Simulation summary

amorphous In-Zn oxide (In:Zn = 1:5), O atom (bonded to 4 Zn; 2.93 Å from the defect) at an O vacancy holding two H (charge 0; as two H on metals; the missing O was bonded to 2 In and 2 Zn; nearest metals Zn at 1.9 Å, In at 2.2 Å, In at 2.5 Å, Zn at 2.7 Å and Zn at 3.6 Å) / DFT (r2SCAN) (remark: such values missed their lab check; a learned potential made the glass) / C_Q(¹⁷O) -1.71 MHz / η (EFG) 0.21
amorphous In-Zn-O with In:Zn = 1:2, O atom (bonded to 3 In at 2.10 to 2.13 Å), defect-free quenched configuration #3 / r2SCAN with semicore states (remark: such values missed their lab check; a learned potential made the glass) / C_Q(¹⁷O) -5.63 MHz
amorphous In-Ga-O with In:Ga = 1:2, O atom (bonded to 2 In and 1 Ga; 3.56 Å from the defect) at an O vacancy (charge 0; the missing O was bonded to 2 In and 1 Ga; nearest metals In at 1.8 Å, Ga at 1.8 Å, In at 2.5 Å, Ga at 3.6 Å and Ga at 3.6 Å) / HSE06 on r2SCAN geometries (remark: such values missed their lab check; a learned potential made the glass) / C_Q(¹⁷O) 5.59 MHz
amorphous Ga-Zn oxide (Ga:Zn = 1:2), O atom (bonded to 2 Ga and 1 Zn; 1.87 Å from the defect) at interstitial H (charge -1; as a hydroxyl; nearest metals Ga at 2.3 Å, Zn at 2.4 Å, Ga at 2.6 Å, Ga at 2.7 Å and Zn at 2.8 Å) / HSE06 on r2SCAN geometries (remark: such values missed their lab check; a learned potential made the glass; it may ionize in a larger cell; metals trap two of the electrons, and in HSE06 such forms are almost never as stable as charge +1) / C_Q(¹⁷O) 5.71 MHz